DFT results

PBEsol predicts that Ga<sub>3</sub>Al<sub>2</sub>SbN<sub>3</sub>As<sub>3</sub> [P31m] has a formation enthalpy of -0.03 eV per atom.

rSCAN gives TiVO<sub>4</sub> [I4<sub>1</sub>md] (remark: doubtful: it includes the strain energy of another functional's geometry) a formation enthalpy of -3.01 eV per atom.

mBEEF gives Fe<sub>2</sub>Ni<sub>10</sub>AsP [I4/mmm] (remark: doubtful: it includes the strain energy of another functional's geometry) a formation enthalpy of -0.22 eV per atom.

SevenNet-l3i5 (machine-learned potential) gives Zr<sub>2</sub>Ti<sub>2</sub>C<sub>3</sub> [C2/m] a formation enthalpy of -0.86 eV per atom.

PET-OMat-S (machine-learned potential) gives TiRuFeGe [F-43m] a formation enthalpy of -0.55 eV per atom.

r2SCAN+SOC predicts that TaWAu [P4/nmm] has a formation enthalpy of -0.07 eV per atom.

HSE06 gives WIr<sub>2</sub>Co [Ama2] (remark: doubtful) a formation enthalpy of -0.30 eV per atom.

WC gives Hg6TeSSe4 [Cm] (remark: doubtful: it includes the strain energy of another functional's geometry) a formation enthalpy of -0.19 eV per atom.

r2SCAN+D3(BJ) gives an atomically thin sheet of V<sub>3</sub>S<sub>2</sub> [I4/mmm] (1-layer) a formation enthalpy of -0.79 eV per atom.

r2SCAN gives Sc<sub>3</sub>AlAs<sub>4</sub>S<sub>16</sub> [I-4] a formation enthalpy of -0.72 eV per atom.

PBEsol gives Pt<sub>4</sub>Ag [R-3m] a formation enthalpy of 0.00 eV per atom.

r2SCAN gives Cd<sub>3</sub>Hg<sub>2</sub>Se<sub>2</sub>Te<sub>3</sub> [Cm] a formation enthalpy of -0.44 eV per atom.

MS-B86bl gives ZnCdSn2S2Cl4 [C2/m] (remark: doubtful: it includes the strain energy of another functional's geometry) a formation enthalpy of -0.70 eV per atom.

HSE06 gives K<sub>3</sub>ScH<sub>6</sub> [C2/m] a formation enthalpy of -0.34 eV per atom.

SOGGA gives NaCl-type thulium monosulfide a formation enthalpy of -2.24 eV per atom.

PET-OMat-S (machine-learned potential) predicts that ZrCoGe [Pnma] has a formation enthalpy of -0.72 eV per atom.

r2SCAN+D3(BJ) gives niobium pentoxide (Nb<sub>2</sub>O<sub>5</sub>) [P2<sub>1</sub>/m] a formation enthalpy of -2.88 eV per atom. Experimentally, Nb2O5 (phase not stated) has a formation enthalpy of -455.2 kcal/mol (298 K, combustion calorimetry).

r2SCAN predicts that BeCu2I4 [I-42m] has a formation enthalpy of -0.53 eV per atom.

PBEsol gives Pb<sub>3</sub>Se<sub>2</sub>Te [P-3m1] a formation enthalpy of -0.48 eV per atom.

HSE06+D3(BJ) gives an atomically thin sheet of TaNi<sub>2</sub>Te<sub>3</sub> [P2<sub>1</sub>/m] (1-layer) (remark: doubtful: it includes the strain energy of another functional's geometry) a formation enthalpy of -0.24 eV per atom.

r2SCAN+rVV10 predicts that MnSn2O2Cl2 [C2/m] (remark: not the ground state) has a formation enthalpy of -1.55 eV per atom.

HSE06 gives HfPdCuIn [F-43m] (remark: doubtful: it includes the strain energy of another functional's geometry) a formation enthalpy of -0.57 eV per atom.

PET-OMat-S (machine-learned potential) predicts that chalcopyrite ZnGeP2 [I-42d] has a formation enthalpy of -0.23 eV per atom. Experiment gives it a formation enthalpy of -96.7 kJ/mol.

PBEsol predicts that Sn<sub>4</sub>S<sub>3</sub>Se<sub>3</sub>Te<sub>2</sub> [Pm] (remark: doubtful: it includes the strain energy of another functional's geometry) has a formation enthalpy of -0.22 eV per atom.